When wz-GaN:Mg,Ti with 8.33% Mg and 8.33% Ti as percentages of all cation sites ((0001) film at -2% biaxial strain, one quasi-random Ga40Mg4Ti4N48 cell, lowest unconstrained path found for polarization reversal in 48 formula units) is calculated with DFT-r2SCAN (remark: not checked against measurements), the energy barrier for polarization reversal is 107.9 meV per formula unit. We ran HISS on Zn on Si's site next to interstitial Si in diamond cubic Si [Fd-3m] (net spin 0 μB at charge +2 and 1 μB at charge +1) (remark: it has rearranged away from the named sites; such values missed their lab check) and found that its vertical emission energy for radiative capture of an electron by the defect in charge state +2 is 0.88 eV, its vertical electron photoionization energy of the defect in charge state +1 is 0.90 eV, its vertical emission energy for radiative hole capture at charge state +1 is 0.51 eV and its vertical valence-band-to-defect transition energy, initial charge +2 is 0.54 eV.